Computed values

elementary step chain-C6* → CCCC* + C2* on Al$_{3}$Ta(110) (Al termination), chain-C6: a chain of bare carbon atoms
functional: r2SCAN+rVV10//rev-vdW-DF2
remark: not checked against measurements
reaction energy E$_{rxn}$, non-interacting separate adsorbates: 0.63 eV

CH$_{3}$CH(a) → CH$_{2}$CH(a) + H(a) on the Al-terminated (001) face of θ-CuAl$_{2}$
functional: optB88-vdW//rev-vdW-DF2
remark: not checked against measurements
reaction energy E$_{rxn}$, non-interacting separate adsorbates: 0.13 eV

bare tetragonal SrTiO3(001), SrO-ended, etch step *Sr + *OH + HBr(g) → *Sr-Br + H2O(g) (HBr turning OH into H2O, with its Br going to Sr; once the site has reacted with 1 HBr), 1.21 nm² cell
functional: HSE06-D3(BJ)//r2SCAN+rVV10
remark: not checked against measurements
energy of reaction between the separated reactants and the separated products: -1.24 eV

the reaction CO2* → CO* + O* on Mo/Si-terminated tetragonal MoSi2(110)
functional: RPBE//rev-vdW-DF2
remark: not checked against measurements
reaction energy E$_{rxn}$, non-interacting separate adsorbates: -1.52 eV

bare Si(100), with buckled dimers (p(2×2)), reaction InMe3 → InMe2* + Me* (dissociative adsorption), slab area 1.18 nm² per cell
functional: r2SCAN+rVV10
remark: not checked against measurements
product energy relative to the isolated reactants: -3.14 eV
reaction energy (from the separated reactants to the product, at the best site found): -3.35 eV

HCOO(ads) → CO$_{2}$(ads) + H(ads) on the Co(0001) surface
functional: RPBE//rev-vdW-DF2
remark: not checked against measurements
reaction energy E$_{rxn}$, non-interacting separate adsorbates: -0.19 eV

bare tungsten(110), reaction Mo(NtBu)2(NMe2)2 → Mo(NtBu)2(NMe2)* + NMe2* (Mo(NtBu)2(NMe2)2 = bis(tert-butylimido)bis(dimethylamido)molybdenum) at a full inhibitor layer of ethanol (bound by EtOH → C2H5O* + ½ H2; 6.7 per nm²), less one molecule per cell,, simulation cell cross-section 1.48 nm²
functional: rev-vdW-DF2//r2SCAN+rVV10
remark: not checked against measurements; a product has no bond to the surface, and might desorb; the reference layer relaxed to a lower form
reaction energy from the separated reactants to the adsorbed products: 0.91 eV

the reaction CCHCHC* → 2 CHC* on Al/Ni-terminated NiAl(110)
functional: rev-vdW-DF2
remark: not checked against measurements
reaction energy E$_{rxn}$, non-interacting separate adsorbates: 0.38 eV

the reaction CH2CC* → CHCC* + H* on Ni-terminated δ-Ni2Si(100) (axes b < a < c)
functional: RPBE//rev-vdW-DF2
remark: not checked against measurements
reaction energy E$_{rxn}$, non-interacting separate adsorbates: 0.45 eV

COH(ads) → CO(ads) + H(ads) on Si-terminated C54-phase TiSi$_{2}$(111)
functional: RPBE//rev-vdW-DF2
remark: not checked against measurements
reaction energy E$_{rxn}$, non-interacting separate adsorbates: -1.22 eV

carbon-doped oxide (SiCOH) with two CH3 for every three Si (amorphous Si$_{27}$C$_{18}$O$_{45}$H$_{54}$ model), reaction Si-O + H2 → Si-H + H-O of one molecule with one Si-O bond, site selected as typical, Si–O distance 1.61 Å, first shell of 4 O for the attacked Si and 2 Si for the leaving O, Si–O–Si = 145°
functional: PBE0-D3(BJ) on r2SCAN+rVV10 geometries
remark: the same calculation in r2SCAN+rVV10 missed its lab check on reaction energies; the glass is a bond-switching model
E(product) − E(empty glass) − E(free molecule): 1.19 eV

Ta(CH$_{3}$O)$_{2}$(NH$_{3}$)* dissociation into Ta(CH$_{3}$O)(NH$_{3}$)* + CH$_{3}$O* on the nitrogen-terminated (10-11) surface of ε-TaN
functional: r2SCAN+rVV10//rev-vdW-DF2
remark: this method puts whole depositions too far uphill
reaction energy E$_{rxn}$, non-interacting separate adsorbates: -0.19 eV

CHCCHC* + O* → CCHCC* + OH* on Ir(211)
functional: r2SCAN+rVV10//rev-vdW-DF2
remark: not checked against measurements
reaction energy E$_{rxn}$, non-interacting separate adsorbates: 0.35 eV

Langmuir–Hinshelwood reaction PtCl2(CO)2* + H* → PtCl(CO)2* + HCl* on the Si termination of PtSi(011) (axis convention b < a < c)
functional: rev-vdW-DF2
remark: this method puts whole depositions too far uphill; a pose with a barely broken bond is lower; a bond is so stretched that an adsorbate may be little more than its pieces
reaction energy E$_{rxn}$, non-interacting separate adsorbates: 0.69 eV

methylated amorphous SiO2 (a model of SiOCH), with 2.8 Si-CH3 and 1.4 OH per nm², reaction Ru(tmm)(CO)3 → Ru(tmm)(CO)2* + CO (Ru(tmm)(CO)3 = tricarbonyl(trimethylenemethane)ruthenium) at a full inhibitor layer of HCOOH (bound by HCOOH + OH* → CHO2* + H2O; 1.4 per nm²), 1.45 nm² cell
functional: optB88-vdW//r2SCAN+rVV10
remark: not checked against measurements; one patch of a glass that a learned potential made; the slab may have a lower form
reaction energy from the separated reactants to the adsorbed products: 0.68 eV
E(separated products) − E(separated reactants): 0.99 eV

BPSG dielectric containing three boron and two phosphorus atoms per 14 silicon atoms (represented by Si$_{28}$B$_{6}$P$_{4}$O$_{75}$), reaction Si-O + NH3 → Si-NH2 + H-O of one molecule with one Si-O bond, mean value for 3 representative bonds
functional: r2SCAN on r2SCAN+rVV10 geometries
remark: the same calculation in r2SCAN+rVV10 missed its lab check on reaction energies; the glass is a bond-switching model
E(product) − E(empty glass) − E(free molecule): 1.02 eV